monoclinic ordered Ag2Sn0.5Si0.5STe2 (Cm) (under uniaxial strain of +3.6% in the [010] direction) was studied in DFT (r2SCAN), where its E_strained − E_unstrained equals 3.086 meV per atom and its uniaxial stress (tension positive) equals 0.949 GPa.
Within PET-OMat-S (machine-learned potential), tetragonal Fe3Pt4Si (I4/mmm) (remark: without LO-TO splitting) is found to have a highest Γ-point phonon frequency of 298 1/cm.
Within DFT (LDA), hexagonal Ta6GaSi (P-6m2) is found to have an atomic volume of 16.4 Å^3/atom.
MoSn2 (Fddd) was studied in DFT-PBEsol, where its density of states within about 0.4 eV of the Fermi energy equals 0.516 states/eV per atom, its Hill-averaged shear modulus G_H equals 71.60 GPa, its modulus of elasticity (Hill average) equals 181.5 GPa, its Poisson's ratio (Voigt–Reuss–Hill average) equals 0.268, its polycrystalline longitudinal elastic wave velocity v_l equals 4.993 km/s and its aggregate shear-wave velocity V_S equals 2.813 km/s.
Within optB88-vdW, ZrMn6GaPb5 (P-6m2) (remark: not the ground state) is found to have a magnetic moment of 1.37 μB/atom.
Within r2SCAN+D3(BJ), orthorhombic SiSe2 (Ibam) (+1.5% biaxial strain in the (001) plane) is found to have a d_max from Si to its first coordination shell of 2.281 Å and a (001) out-of-plane strain of -0.057 %.
orthorhombic Ag2TiSSe2 (Cmc2_1) was studied in hybrid DFT (HSE06), where its calculated lowest direct band-gap energy E_dir equals 1.368 eV.
Within MACE-MPA-0 (machine-learned potential), tetragonal CaNiGa6 (P4/mmm) is found to have a wavenumber of the lowest-lying optical phonon at the Brillouin zone centre (negative if imaginary) of 49.07 1/cm.